Hf2ZrC2N (space group P3m1) by PBEsol -> bulk modulus 255 GPa
Cr1 Mn1 O8 Sb2 (space group Cmmm) by PBEsol (remark: not the ground state) -> bulk modulus 190 GPa
intermetallic Nb₃Mo₃AgAl (space group R3) by PET-MAD-S 1.6 (machine-learned potential) -> bulk modulus 163 GPa
intermetallic Ti₂Ga₅ (space group P4/mbm) by PET-OMat-S (machine-learned potential) -> bulk modulus 85 GPa
intermetallic MoCu₃RuNi₃ (space group Pmm2) by PBEsol -> bulk modulus 223 GPa
intermetallic Mn₂Fe₅Co (space group P6̄m2) by PBEsol -> bulk modulus 300 GPa
intermetallic Ag₆Al (space group C2/m) by EAM (force field) -> bulk modulus 99 GPa
strontium uranium silver sulfide (Sr₂UAg₂S₅) (space group C2/m) by MACE-MPA-0 (machine-learned potential) -> bulk modulus 44 GPa
intermetallic MgZr₂Rh (space group P4mm) by PET-OMAD-S (machine-learned potential) -> bulk modulus 88 GPa
cadmium gallium bismuth sulfide (CdGa₄Bi₄S) (space group R3m) by PET-OMAD-S (machine-learned potential) -> bulk modulus 42 GPa
copper hafnium phosphide (CuHfP₂) (space group P4/nmm) by SevenNet-l3i5 (machine-learned potential) -> bulk modulus 162 GPa
hafnium platinum germanide (Hf₂PtGe₂) (space group C2/m) by SevenNet-0 (machine-learned potential) -> bulk modulus 142 GPa
intermetallic Ti₄Co₅Cu (space group P4/mmm) by PET-OMat-S (machine-learned potential) -> bulk modulus 157 GPa
intermetallic MnNi₂Cu (space group I4/mmm) by PBEsol -> bulk modulus 187 GPa
rubidium thallium phosphide (Rb₂TlP) (space group Amm2) by r²SCAN -> bulk modulus 17 GPa
B1 C1 Ca2 Ru2 (space group P4mm) by PET-MAD-S 1.6 (machine-learned potential) -> bulk modulus 38 GPa